[rev-vdW-DF2] α-cristobalite SiO2(101) with a single-silanol density of 4.9 nm⁻², band of the O-H stretch of hydrogen-bonded OH bonded to Si (the higher in wavenumber of 2 such; one mode per cell) at the reacting site before the step In-O-H* + HfCl4 → In-O-HfCl3* + HCl (earlier: InMe3 binds at O-H and loses Me as CH4, then H2O replaces the grafted group's Me with OH, releasing CH4 (twice)), 1.6 nm² cell (remark: such values missed their lab check in r2SCAN+rVV10): band position (harmonic approximation) = 3271 cm^-1
[rev-vdW-DF2] (2×1) Si(001) with H termination everywhere else, band of the scissor of BH2 bonded to two Si (one mode per cell) at the reacting site after the step BH3(g) → BH2* + H* (at neighbouring atoms of two dimers in one row (bare Si and bare Si)), 2.4 nm² cell (remark: the product may have lower forms): band position (harmonic approximation) = 1062 cm^-1
[rev-vdW-DF2] bare (0001)-oriented Ru, band of the C-C stretch of CH bonded to two C, Pt and Ru (mixed with the bend of CH bonded to two C, Pt and Ru; the lower in wavenumber of 2 such; 2 modes per cell) at the reacting site after the step Pt(MeCp)Me3 → C9H15Pt* + H* (Pt(MeCp)Me3 dissociates at a C-H bond of the ring's methyl), 1.0 nm² cell (remark: such values missed their lab check in r2SCAN+rVV10; the product may have lower forms): mean harmonic wavenumber weighted by IR intensity = 931 cm^-1
[PBEsol at r²SCAN's lattice] GaAs, tellurium substitutional on arsenic paired with a nitrogen substitutional on arsenic, charge +1, Cs symmetry, local vibrational mode: the highest of 3, mainly a stretch of Ga-N: harmonic vibrational frequency (64-site supercell, single k-point) = 478 cm^-1
[r²SCAN+rVV10] hydroxyl-terminated α-Al2O3(0001) (15.3 μ-OH/nm²), gain peak (mostly the C-C stretch of CH2 bonded to C and Ru) in the infrared difference spectrum (after less before, reacting groups only, field normal to the surface, 20 cm-1 line width) of the step Ru(dmbd)(CO)3 → Ru(dmbd)(CO)2* + CO (dmbd = 2,3-dimethylbutadiene), 1.4 nm² cell (remark: such values missed their lab check in r2SCAN+rVV10; the product may have lower forms): band position (harmonic approximation) = 1279 cm^-1
[rev-vdW-DF2] zinc-blende ZnS(110) slab bearing two intact H2S, one SH and one H for every three surface Zn atoms, band of the Mo-O stretch of O bonded to Mo (the lower in wavenumber of 2 such; one mode per cell) at the reacting site after the step S-H* + MoO2Cl2 → S-MoO2Cl* + HCl, 1.2 nm² cell (remark: the product may have lower forms): band position (harmonic approximation) = 910 cm^-1
[HSE06 at r²SCAN's lattice] β-Si3N4 in P63/m, hexagonal, titanium substitutional on silicon paired with a silicon-on-nitrogen antisite defect, charge +2, Cs symmetry, local vibrational mode: the highest of 2, mainly a stretch of N-Si (remark: the ground state's spin is unsure; may lie within the host's longitudinal optical band): harmonic wavenumber ν̃ = 1143 cm^-1
[rev-vdW-DF2] hydroxylated monoclinic HfO2(001), with 7.6 bridging OH per nm², band of the antisymmetric Hf-O stretch of OH bonded to three Hf (mixed with the antisymmetric Hf-O stretch of OH bonded to two Hf; one mode per cell) at the reacting site after the step O-H* + HfCl4 → O-HfCl3* + HCl, 1.1 nm² cell (remark: such values missed their lab check in r2SCAN+rVV10; the product may have lower forms; less sure, as it couples to atoms that were held): band position (harmonic approximation) = 406 cm^-1
[rev-vdW-DF2] amorphous InGaZnO4 with 6.9 OH/nm², band of the bend of OH bonded to Ga and In (one mode per cell) at the reacting site after the step O-HfCl3* + H2O → O-HfCl2(OH)* + HCl (earlier: HfCl4 binds at O-H and loses Cl as HCl), 1.2 nm² cell (remark: such values missed their lab check in r2SCAN+rVV10; one small patch, and a learned potential made the glass; other bonds also changed, which the equation doesn't show; the product may have lower forms): band position (harmonic approximation) = 943 cm^-1
[r²SCAN+rVV10] uncovered AlN(10-10), gain peak (mostly the umbrella of CH3 bonded to N) in the infrared difference spectrum (after less before, reacting groups only, field normal to the surface, 20 cm-1 line width) of the step Hf(NMe2)4 → Hf(NMe2)3* + NMe2*, 0.9 nm² cell (remark: the product may have lower forms): band position (harmonic approximation) = 1453 cm^-1
[r²SCAN+rVV10] bare Mo(110), band of the rock of CH3 bonded to Al (the lower in wavenumber of 2 such; one mode per cell) at the reacting site after the step AlMe3 → AlMe2* + Me*, 1.1 nm² cell (remark: such values missed their lab check in r2SCAN+rVV10; the product may have lower forms): band position (harmonic approximation) = 603 cm^-1, harmonic frequency with H replaced by D = 459 cm^-1
[rev-vdW-DF2] bare (100)-oriented Cu, band of the antisymmetric Si-C stretch of CH3 bonded to Si (mixed with the rock of CH3 bonded to Si; 2 modes per cell) at the reacting site after the step SiMe3(NMe2) → SiMe3* + NMe2*, 1.0 nm² cell (remark: such values missed their lab check in r2SCAN+rVV10; the product may have lower forms): mean harmonic wavenumber weighted by IR intensity = 649 cm^-1
[GGA-PBEsol] hydroxylated m-ZrO2(-111) with 4.5 bridging OH/nm², band of the Hf-Cl stretch of Cl bonded to Hf (one mode per cell) at the reacting site after the step O-HfCl3* + H2O → O-HfCl2(OH)* + HCl (earlier: HfCl4 binds at O-H and loses Cl as HCl), 1.3 nm² cell (remark: such values missed their lab check in r2SCAN+rVV10; the product may have lower forms; less sure, as it couples to atoms that were held): band position (harmonic approximation) = 341 cm^-1
[PBEsol at r²SCAN's lattice] zinc-blende Si0.5Ge0.5, antimony substitutional on silicon paired with a boron substitutional on germanium, an ordered alloy, charge 0, C3v symmetry, local vibrational mode: the highest of 3, 2-fold degenerate: harmonic vibrational frequency (64-site supercell, single k-point) = 634 cm^-1
[RPBE at r²SCAN's lattice] c-In2O3, titanium substitutional on indium paired with a carbon substitutional on oxygen, charge +1, C1 symmetry, local vibrational mode: the highest of 2 (remark: its lab check passed, but had no case like this): harmonic wavenumber ν̃ = 827 cm^-1
[PBEsol at r²SCAN's lattice] 4H-SiC in P63mc, hexagonal, sulfur substitutional on silicon, 4H polytype, charge +2, C3v symmetry, local vibrational mode: the 3rd highest of 3, mostly of atoms other than the defect's S, in a phonon gap (remark: its lab check passed, but had no case like this): harmonic wavenumber ν̃ = 683 cm^-1
[r²SCAN] wurtzite GaN in P63mc, Li on Ga's site next to P on N's site, charge -2, C3v symmetry, local vibrational mode: the 5th highest of 7, mostly of atoms other than the defect's Li, 2-fold degenerate, in a phonon gap (remark: its lab check passed, but had no case like this): harmonic wavenumber ν̃ = 469 cm^-1